Ba5Al5Pb in P-6m2, point defect V_Ba[0] (14-fold site), 33-atom cell | PBE | density of states within about 0.4 eV of the Fermi level 0.527 states/eV per atom
Co4Al3Fe in Im-3m | PBEsol | density of states within about 0.4 eV of the Fermi level 0.510 states/eV per atom | spin polarisation near the Fermi level 21.67 % | largest spin moment on one atom 2.678 μB
WAs2 in C2/m, point defect V_As[0] (6-fold site), 36-atom cell | PBE | density of states within about 0.4 eV of the Fermi level 0.479 states/eV per atom
delta-Ni2Al3 in P-3m1 | PBE | density of states within about 0.4 eV of the Fermi level 0.291 states/eV per atom
ZrCuSiP in P4/nmm, point defect V_Zr[0], 32-atom cell | LDA | density of states within about 0.4 eV of the Fermi level 0.259 states/eV per atom
V2AlC MAX phase in P6_3/mmc, point defect P_C, 1 in 8 | PBEsol | density of states within about 0.4 eV of the Fermi level 0.598 states/eV per atom
Li4Au2SiSn in R3m, point defect V_Au[0] (11-fold site), 32-atom cell | AM05 | density of states within about 0.4 eV of the Fermi level 0.267 states/eV per atom
ZrNiGeSi in Pm | PBE | density of states within about 0.4 eV of the Fermi level 0.526 states/eV per atom
rock-salt TiC in Fm-3m, W substituting for Ti, 1 in 16 | SCAN | density of states within about 0.4 eV of the Fermi level 0.189 states/eV per atom
ThRu3B2 in P6/mmm, point defect Ru_B[0], 36-atom cell | r2SCAN+D3(BJ)-ATM | density of states within about 0.4 eV of the Fermi level 0.584 states/eV per atom
TiWTa4Al18 in Cmmm, point defect V_Ta[0] (site 2 of 2), 48-atom cell | PBE | density of states within about 0.4 eV of the Fermi level 0.237 states/eV per atom
FeCoNi2B4 in Pm | PBE | density of states within about 0.4 eV of the Fermi level 0.390 states/eV per atom